1. CaZn$_{2}$Si$_{2}$ (P6$_{3}$/mmc): MS0 (remark: doubtful: it includes the strain energy of another functional's geometry) ΔH$_{f}$ 0.02 eV atom⁻¹
2. K$_{4}$AuICl$_{2}$ (P2/m): SOGGA mean high-frequency relative permittivity 2.930, directionally averaged long-wavelength refractive index 1.712
3. Rb$_{2}$AuI (P4/mmm): PET-OMat-S (machine-learned potential) elastic modulus C$_{44}$ 4.16 GPa, Poisson's ratio (Hill) 0.270, longitudinal wave velocity of the polycrystalline aggregate 1.938 km s⁻¹, shear sound speed (polycrystalline) 1.087 km s⁻¹, Debye temperature from elastic constants 104.0 K
4. BaZrSiO$_{5}$ (C2/c): GGA-PBEsol ΔH$_{f}$ -3.19 eV atom⁻¹